Calculated properties

We ran DFT-r2SCAN on an In atom (bonded to 6 O; 3.41 Å from the defect) at an O vacancy with one H 3.7 Å away (charge -1; as H on metal; the missing O was bonded to 2 In and 1 Ga; the metals nearest to the vacant site are In at 2.0 Å, In at 2.0 Å, In at 3.4 Å, In at 3.4 Å and In at 3.5 Å) in In-Ga-O in the amorphous phase (In:Ga at. ratio 3:1) (remark: such values missed their lab check, which had only other elements; a learned potential made the glass; metals trap two of the electrons, and in HSE06 such forms are almost never as stable as charge +1) and found that its ¹¹⁵In NMR quadrupolar coupling parameter C_Q is 319 MHz and its asymmetry parameter η of the electric field gradient tensor is 0.35.

When an In atom (bonded to 5 O; 3.69 Å from the defect) at an O vacancy (charge 0; the missing O was bonded to 2 In and 2 Zn; nearest metals Zn at 1.4 Å, Zn at 1.5 Å, In at 2.4 Å, In at 2.6 Å and Zn at 3.6 Å) in a-InGaZnO (In:Ga:Zn = 3:1:1) is calculated with LAK on r2SCAN geometries (remark: such values missed their lab check, which had only other elements; a learned potential made the glass), the ¹¹⁵In NMR quadrupolar coupling parameter C_Q is -214 MHz.

When an In atom (neighbours O at 2.08, 2.16, 2.20 and 2.29 Å; H at 1.73 Å; nearest metal In at 3.26 Å; 1.73 Å from the defect) at two interstitial H from a split H2 (charge 0; as one H on metal and a hydroxyl; the metals nearest to either H are In at 1.7 Å, Ga at 2.5 Å, In at 2.7 Å, In at 2.8 Å and In at 3.0 Å) in In-Ga-O in the amorphous phase (In:Ga at. ratio 2:1) is calculated with HSE06 on r2SCAN geometries (remark: such values missed their lab check, which had only other elements; a learned potential made the glass), the ¹¹⁵In NMR quadrupolar coupling parameter C_Q is -480 MHz and the asymmetry parameter η of the electric field gradient tensor is 0.34.

When an In atom (neighbours O at 2.06, 2.12, 2.20 and 2.21 Å; H at 1.79 Å; nearest metal Zn at 3.25 Å; 1.79 Å from the defect) at an O vacancy holding one H (charge +1; as H on metal; the missing O was bonded to 4 In; nearest metals In at 2.1 Å, In at 2.2 Å, In at 2.4 Å, In at 2.8 Å and Zn at 3.7 Å) in In-Zn-O in the amorphous phase (In:Zn at. ratio 2:1) is calculated with LAK on r2SCAN geometries (remark: such values missed their lab check, which had only other elements; a learned potential made the glass; the structure isn't a minimum in HSE06), the ¹¹⁵In NMR quadrupolar coupling parameter C_Q is -232 MHz and the asymmetry parameter η of the electric field gradient tensor is 0.13.